compound  symmetry  system  functional  result
ordered Cd<sub>0.5</sub>Zn<sub>0.5</sub>Te  P3m1  -  PET-MAD-S 1.6 (machine-learned potential)  min. optical phonon freq. at Γ (imag. as negative) 32.84 1/cm
L12 YAl<sub>3</sub>  Pm-3m  -  PET-OMat-S (machine-learned potential)  min. optical phonon freq. at Γ (imag. as negative) 166.3 1/cm
GaSe  -  sheet, -3% uniaxial strain in its plane, at right angles to a shortest lattice vector  DFT-PBE  min. optical phonon freq. at Γ (imag. as negative) 53.55 1/cm
PdFe5  P-6m2  -  SevenNet-l3i5 (machine-learned potential)  min. optical phonon freq. at Γ (imag. as negative) 43.53 1/cm
ScInO3  R32  -  DFT-PBE  min. optical phonon freq. at Γ (imag. as negative) 147.2 1/cm
ordered Ga<sub>0.5</sub>Al<sub>0.5</sub>N  R3m  -  DFT (LDA)  min. optical phonon freq. at Γ (imag. as negative) 180.4 1/cm
BiFeTe<sub>3</sub>  Pm-3m  -  PET-OMat-S (machine-learned potential)  min. optical phonon freq. at Γ (imag. as negative) -101.8 1/cm
BiScO<sub>3</sub>  R3c  at 5 GPa  DFT-r2SCAN  min. optical phonon freq. at Γ (imag. as negative) 80.11 1/cm; ⟨ε<sub>∞</sub>⟩ 5.664; orientationally averaged refractive index in the long-wavelength limit 2.380; birefringence n<sub>∥</sub> − n<sub>⊥</sub> relative to the optic axis -0.072
PbFI  -  two-dimensional structure  SevenNet-l3i5 (machine-learned potential)  min. optical phonon freq. at Γ (imag. as negative) 36.85 1/cm
BaSrCuO<sub>3</sub>  Imm2  -  SevenNet-0+D3(BJ) (machine-learned potential)  min. optical phonon freq. at Γ (imag. as negative) 95.77 1/cm
Zr<sub>4</sub>S<sub>2</sub>Se<sub>3</sub>Te<sub>3</sub>  P3m1  -  r2SCAN+rVV10  min. optical phonon freq. at Γ (imag. as negative) 11.20 1/cm
ordered Ge<sub>0.2</sub>Si<sub>0.8</sub>C  R3m  -  DFT-PBE  min. optical phonon freq. at Γ (imag. as negative) 133.3 1/cm; ⟨ε<sub>∞</sub>⟩ 7.292
Fe<sub>2</sub>CoNi  P4/mmm  -  DFT-PBEsol  min. optical phonon freq. at Γ (imag. as negative) 190.6 1/cm
ScAg<sub>2</sub>  I4/mmm  +1% uniaxial strain along [110]  PET-OMat-S (machine-learned potential)  min. optical phonon freq. at Γ (imag. as negative) 113.3 1/cm
NaAgSe  P4/nmm  -  DFT (LDA)  min. optical phonon freq. at Γ (imag. as negative) 55.20 1/cm
cubic CsO<sub>4</sub>Cl  -  -  PW91  min. optical phonon freq. at Γ (imag. as negative) 65.96 1/cm